initially bare Mo(110), then modified (added F: 3.6 per nm²), recoil ejection of Mo from the surface, kick along the outward normal to the Mo atom, which has 10 Mo-Mo and 1 Mo-F bonds to the surface and lies 1.43 Å below the highest atom, 0.84 nm² cell at 0 K, one trajectory after a recoil of 8.331 eV; r2SCAN molecular dynamics; attractive force drawing Mo back to the surface after 137.81 fs 0.99 eV/Å; attractive force drawing Mo back to the surface after 177.04 fs 0.56 eV/Å; attractive force drawing Mo back to the surface after 229.35 fs 0.28 eV/Å